Formula & Theory & Remark & Thermochemical onset at 0 K [eV] \\
\hline
gas-phase dissociative ionization e⁻ + GaCl2(OtBu) → GaCl(OtBu) + Cl⁺ + 2 e⁻ & PBE0-D3(BJ)//ωB97X-D3(BJ) & not checked against measurements & 17.10 \\
the gas-phase dissociative ionization e⁻ + BCl2(OMe) → BCl(OMe) + Cl⁺ + 2 e⁻ & PBE0-D3(BJ)//ωB97X-D3(BJ) & not checked against measurements & 18.05 \\